DFT results

GeSe (Pmn2₁) | DFT-HSE06 | HSE06 energy gap of a single layer in vacuum 2.43 eV